Simulation summary

PBEsol predicts that B migration by the interstitial mechanism in 4H-SiC (space group P63mc) (path: the lowest for long-range travel within one plane, charge +3) (remark: not checked against measurements) has a migration barrier of 1.38 eV.
HSE06 gives V_O-mediated C_O diffusion in anatase TiO2 (space group I41/amd, No. 141) (path: the lowest for long-range travel along one line, charge 0) (remark: not checked against measurements) a migration barrier of 2.09 eV.
PBEsol predicts that diffusion of the Si vacancy in bulk fluorite CoSi2 (remark: not checked against measurements) has a migration barrier of 1.73 eV.
RPBE on r2SCAN geometries gives vacancy-mediated Pt diffusion in HfN (space group Fm-3m, No. 225) (on Hf's site, paired with a vacancy of Hf) (remark: not checked against measurements; activation energies built on it missed their lab check) a migration barrier (in all three dimensions) of 3.32 eV and a top of the highest hop in which the guest moves (above the lowest guest-vacancy pair) of 3.32 eV.
optB86b-vdW on r2SCAN geometries predicts that Li hopping between interstitial positions in Ti5Si3 (space group P63/mcm, No. 193) (remark: not checked against measurements) has a migration barrier (along [001]) of 0.23 eV, a migration barrier (in all three dimensions) of 2.19 eV and a solution energy at the highest saddle (against bulk Li) of 2.07 eV.
r2SCAN gives diffusion of the Al self-interstitial along the metastable form of the Σ5 (310)[001] symmetric tilt grain boundary in θ-CuAl2 (remark: not checked against measurements; metastable, as the host can rebuild around the defect; the defect's lowest form includes an antisite, and might come apart; a path might leave an antisite behind; may depend on the cell's width) a migration barrier (along [1-30]) of 0.91 eV, a migration barrier in the easiest direction minus the bulk's of -0.39 eV and a migration barrier in the easiest direction minus the bulk's, plus the segregation energy of -1.72 eV.
RPBE predicts that Cu-Al divacancy in Cu3Al (space group Pmmn) (with the a axis shorter than b) (remark: the same calculation in r2SCAN missed its lab check on diffusion in compounds; its lowest form is 2 × Cu vacancy plus Cu on Al's site; a lower path may exist) has a migration barrier (along a) of 0.81 eV, an activation energy of diffusion, formation plus migration (along a, stoichiometric crystal at 300 °C) of 2.84 eV, a migration barrier counted from the lowest metastable state on its path (along a) of 0.70 eV, a saddle-point energy relative to the unreconstructed defect (along a) of 0.72 eV, a migration barrier (along b) of 0.82 eV and an activation energy of diffusion, formation plus migration (along b, stoichiometric crystal at 300 °C) of 2.85 eV.
PBEsol predicts that an isolated Pt adatom on I4/mmm-phase Pt2Si(110) with Si surface termination (ideal cut, lowest-energy termination) (remark: the same calculation in r2SCAN missed its lab check on pure metals' adatoms) has a migration barrier (along [-110]) of 0.05 eV, an activation energy of diffusion, formation plus migration (along [-110], stoichiometric crystal at 300 °C) of 0.87 eV, a migration barrier (across [-110]) of 0.32 eV, an activation energy of diffusion, formation plus migration (across [-110], stoichiometric crystal at 300 °C) of 1.14 eV and a migration barrier counted from the lowest metastable state on its path (across [-110]) of 0.30 eV.
r2SCAN predicts that diffusion of the Si vacancy along the coincidence interface of C54 TiSi2(001) with Ru(0001) (matched at 1:3 surface cells, rotated by 29.9°, Ru strained by 2% and 1.4%, with a the shortest axis and c the longest) (remark: this method missed its lab check; an idealized interface) has a migration barrier (along [110]) of 0.47 eV, a migration barrier (in the plane, perpendicular to [110]) of 0.47 eV, a migration barrier in the easiest direction minus the bulk's of 0.08 eV and a migration barrier in the easiest direction minus the bulk's, plus the segregation energy of -0.51 eV.
r2SCAN predicts that the Al adatom on Al/Sc-terminated C15 Al2Sc(110) (ideal cut, lowest-energy termination) (remark: this method missed its lab check on pure metals' adatoms; a lower path may exist; uses lower magnetic states in which it wasn't relaxed; this ideal face wouldn't be stable in equilibrium) has a migration barrier (across [-110]) of 1.94 eV.
r2SCAN gives the V_Ru defect in Ru2Al3 (space group I4/mmm, No. 139) (remark: this method missed its lab check on diffusion in compounds; uses lower magnetic states in which it wasn't relaxed) a migration barrier (in the basal plane) of 2.61 eV and an activation energy of diffusion, formation plus migration (in the basal plane, stoichiometric crystal at 300 °C) of 4.71 eV.
optB86b-vdW on r2SCAN geometries gives Co migration by the vacancy mechanism in TaC (space group Fm-3m) (on Ta's site, paired with a vacancy of Ta) (remark: not checked against measurements; activation energies built on it missed their lab check) a migration barrier (in all three dimensions) of 4.07 eV and a top of the highest hop in which the guest moves (above the lowest guest-vacancy pair) of 1.18 eV.
HSE06 gives Li hopping between interstitial positions in fluorite CaF2 (path: the lowest for long-range travel, charge +1) (remark: not checked against measurements) a migration barrier of 1.07 eV, a migration volume (positive if pressure raises the barrier) of 8.0 Å³, a slope of the migration barrier with tensile biaxial strain in the (001) plane (minimum over orientations) of -64 meV/%, a slope of the migration barrier with tensile biaxial strain in the (001) plane (maximum over orientations) of -61 meV/%, a slope of the migration barrier with tensile strain under uniaxial stress along [110] (minimum over orientations) of -60 meV/% and a slope of the migration barrier with tensile strain under uniaxial stress along [110] (maximum over orientations) of 29 meV/%.
HSE06 gives W hopping between interstitial positions in o-HfO2 (space group Pca21, No. 29) (path: the lowest for long-range travel along one line, charge +2) (remark: not checked against measurements) a migration barrier of 3.07 eV, a migration volume (positive if pressure raises the barrier) of -1.8 Å³, a slope of the migration barrier with tensile biaxial strain in the (001) plane of 178 meV/% and a slope of the migration barrier with tensile strain under uniaxial stress along [100] of 9 meV/%.
PBEsol on r2SCAN geometries gives vacancy-mediated Zr diffusion in NiAl (space group Pm-3m, No. 221) (on Al's site, paired with a vacancy of Al) (remark: not checked against measurements; an upper bound; activation energies built on it missed their lab check) a migration barrier (in all three dimensions) of 2.19 eV and a top of the highest hop in which the guest moves (above the lowest guest-vacancy pair) of 1.14 eV.
RPBE predicts that the Si monovacancy on C49 ZrSi2(021) with Si termination (top atoms shifted to the lowest form found in the cut's own cell) (remark: the same calculation in r2SCAN missed its lab check on pure metals' adatoms; a lower path may exist; uses lower magnetic states in which it wasn't relaxed) has a migration barrier (across [100]) of 1.85 eV and an activation energy of diffusion, formation plus migration (across [100], stoichiometric crystal at 300 °C) of 2.88 eV.